Simulation summary

At the r²SCAN level, CdP2O6 (C2/c) (T/K = 300) shows a lattice contribution to the thermal conductivity along b within one grain of size 100 nm of 1.1 W/m-K. At the r²SCAN+rVV10 level, Rb6OBr3 (R-3c) shows a V_zz(Rb) of -6.92 ×10²¹ V/m², a η of the EFG at Rb of 0.12, a Rb quadrupolar coupling constant C_Q (absolute value) of 22.3 MHz, a highest NQR transition frequency for Rb of 11.2 MHz, a V_zz(O) of 0.084 ×10²¹ V/m² and a η of the EFG at O of 0.00. At the r²SCAN+rVV10 shifted to the HSE06 gap level, Pb2SrSe3 (Immm) shows a coefficient of direct absorption for 589 nm light of 4.4 per μm. According to r²SCAN+rVV10 with HSE06 band edges, an orthorhombic SnS(100)/tetragonal AgAlSe2(103) junction (remark: this method missed its lab check) has a CBO (SnS relative to AgAlSe2) of -0.09 eV.